DFT results

amorphous In-Ga-Zn-O (In:Ga:Zn = 1:1:2), O atom (bonded to 2 Ga and 1 Zn; 3.13 Å from the defect) at an O vacancy (charge 0; the missing O was bonded to 2 Ga and 1 Zn; nearest metals Ga at 1.6 Å, Ga at 1.6 Å, Zn at 2.4 Å, Zn at 3.2 Å and Zn at 3.6 Å)
functional: DFT (r2SCAN)
remark: not checked against measurements; a learned potential made the glass; with the core hole its sign may differ
ΔE_B(O 1s, initial state) with respect to the pristine-film O average: -0.19 eV
initial-state contribution to the O 1s binding energy shift, referenced to the same atom with no defect present: -0.14 eV

clean C54-TiSi2(001), reaction Si(nPr)(OMe)3 → C6H15O3Si* + H* (by C-H scission; Si(nPr)(OMe)3 = trimethoxy(propyl)silane), 1.57 nm² cell, gas at 10 Pa
functional: transition-state theory on r2SCAN+rVV10
remark: this method missed its lab check on sticking probabilities; a lower, reacted state exists; assumes that the H is carried off; includes a rearrangement of the surface; the slab has a lower form; with estimated vibrations
log10 of the net rate per site in s⁻¹ at 150 °C, ignoring competing reactions: -2.9
log10 of the net rate per site in s⁻¹ at 250 °C, ignoring competing reactions: 0.0
log10 of the net rate per site in s⁻¹ at 350 °C, ignoring competing reactions: 1.8
log10 of the net rate per site in s⁻¹ at 450 °C, ignoring competing reactions: 1.5